Simulation summary

Compound & Symmetry & Case & Method & Remark & Result \\
\hline
BaLa2S4 & Pnma & at 600 K & r2SCAN+rVV10 & - & lattice thermal conductivity within one 100 nm grain (a) 0.76 W/(m K); lattice thermal conductivity within one 100 nm grain (b) 1.2 W/(m K); lattice thermal conductivity within one 100 nm grain (c) 0.78 W/(m K) \\
orthorhombic Hg$_4$TeSe$_3$ & Pmn2$_1$ & - & r2SCAN+rVV10 & has imaginary modes; may be too low, without LO-TO splitting & highest phonon frequency 178 cm-1 \\